Computed values

Formula	Symmetry	Method	Remark	Energy of formation [eV per atom]
TiTaMn	I4mm, no. 107	LDA	doubtful: it includes the strain energy of another functional's geometry	-0.17